ZnCdAl2Ga2O8 (C2/m) by HISS → conduction-band effective mass 0.33 m₀
VZrPtS6 (P3m1) by DFT-PBEsol (remark: doubtful: it includes the strain energy of another functional's geometry) → ΔEf -0.92 eV atom⁻¹